Simulation summary

Compound	System	Theory	Remark	Nuclear quadrupole coupling constant C_Q of ¹⁷O [MHz]
low-density amorphous InGaZnO4 (5.24 g/cm³)	O atom (bonded to 1 In, 1 Ga and 2 Zn; to 1 In, 1 Ga and 1 Zn without the defect; 3.91 Å from the defect) at an O vacancy holding one H (charge +1; as H on metal; the missing O was bonded to 1 In and 2 Zn; nearest metals In at 1.9 Å, Zn at 2.2 Å, Zn at 2.3 Å, Zn at 3.3 Å and In at 4.1 Å)	LAK on r2SCAN geometries	such values missed their lab check; a learned potential made the glass; includes a lasting rearrangement of the glass	3.03